At the r2SCAN+rVV10 level, the etch step (*Ge)2(*GeH)SiF + HF(g) + H2O(g) → (*Ge)2SiF2 + *GeH2 + H2O(g) (HF breaking the Si-Ge dimer bond, with H2O as the proton's relay) on Si0.5Ge0.5(100)-(2×1) with one H per dimer atom (starting geometry around one Si atom: Si-F bond of 1.61 Å, Si-Ge bonds of 2.38, 2.39 and 2.45 Å, in a cell of 1.22 nm²) (remark: one random arrangement of the alloy) shows a zero-point energy correction to the co-adsorption energy of the reactant pair before reaction of 0.17 eV and a reaction ZPE change, ΔZPE_rxn (separated products minus separated reactants) of 0.03 eV.
According to r2SCAN+rVV10, the etch step (*Si)2(*SiH)Si(OH) + HF(g) + HF(g) → (*Si)2(*SiH)SiF + HF(g) + H2O(g) (HF replacing OH, with a second HF as the proton's relay) on (2×1)-reconstructed Si(100) with OH/H-capped dimers (one of each per dimer), every OH on the same side of the row (lateral cell area of 1.18 nm²) has a zero-point energy correction to the co-adsorption energy of the reactant pair before reaction of 0.18 eV and a reaction ZPE change, ΔZPE_rxn (separated products minus separated reactants) of 0.02 eV.